With PBEsol, quasi-harmonic to first order, we obtain for orthorhombic CaPd₃P (space group Aea2) an average linear thermal expansion coefficient from 300 to 1000 K calculated with PBEsol of 12.5 ppm/°C, a mean linear thermal expansivity at 300 K calculated with the PBEsol functional of 11.9 ppm/°C, an average Grüneisen parameter at 300 K (PBEsol) of 1.80 and an isochoric thermal pressure coefficient at 300 K calculated with the PBEsol functional of 4.02 MPa/K.
Calculations on hexagonal ErBeSi (space group P6₃/mmc) with PBEsol, quasi-harmonic to first order yield an average linear thermal expansion coefficient from 300 to 1000 K calculated with PBEsol of 9.8 ppm/°C, a mean linear thermal expansivity at 300 K calculated with the PBEsol functional of 8.7 ppm/°C, an average Grüneisen parameter at 300 K (PBEsol) of 1.26 and an isochoric thermal pressure coefficient at 300 K calculated with the PBEsol functional of 2.63 MPa/K.
Calculations on orthorhombic Tm₄IrHg₃ (space group Cmmm) with PBEsol, quasi-harmonic to first order yield an average linear thermal expansion coefficient from 300 to 1000 K calculated with PBEsol of 12.6 ppm/°C, a mean linear thermal expansivity at 300 K calculated with the PBEsol functional of 12.5 ppm/°C, an average Grüneisen parameter at 300 K (PBEsol) of 1.79 and an isochoric thermal pressure coefficient at 300 K calculated with the PBEsol functional of 3.34 MPa/K.
With PBEsol, quasi-harmonic to first order, we obtain for tetragonal La₃DyC₈ (space group P4/mmm) an average linear thermal expansion coefficient from 300 to 1000 K calculated with PBEsol of 10.6 ppm/°C, a mean linear thermal expansivity at 300 K calculated with the PBEsol functional of 9.6 ppm/°C, an average Grüneisen parameter at 300 K (PBEsol) of 1.40 and an isochoric thermal pressure coefficient at 300 K calculated with the PBEsol functional of 2.88 MPa/K.